Formula  Space group  Case  Theory  Remark  Result
chromium arsenide Cr2As  P4/nmm, No. 129  -  PBEsol+SOC  doubtful  net magnetization 0.21 μB per atom
intermetallic LaPdAuSn2  P4/nmm, No. 129  -  MGGAC  -  theoretical E_gap 0.00 eV
Nb4NiInC2  P-6m2  neutral In-on-Nb antisite (site 2 of 2), 32-atom cell  PBEsol+DMFT  -  largest long-lived d-shell local moment in the paramagnetic state 0.114 μ_B; max. instantaneous d moment 1.704 μ_B
lithium hydrogen selenide  Ama2, No. 40  -  HSE06  -  theoretical E_gap 3.78 eV
TaHf3S2Se6  P2/m, No. 10  neutral Se(S), 36-atom cell, from the pure elements  HSE06+D3(BJ)  doubtful: it includes the strain energy of another functional's geometry  ΔEf 0.47 eV
Ga2SeS  P2/m  sheet, 2 layers  HSE06+D3(BJ)  -  theoretical direct band gap 2.615 eV; harmonic mean of the directional hole effective masses 3.813 m_e
niobium vanadium tungsten carbide Nb2VWC3  R3m, No. 160  neutral v(Nb) (3-fold site), 28-atom cell  r²SCAN+D3(BJ)-ATM+SOC  -  density of states within about 0.4 eV of the Fermi energy 0.486 states/eV per atom
LaCrF6  Fm-3m  -  PBEsol  without LO-TO splitting  highest optical phonon frequency at Γ 614 cm-1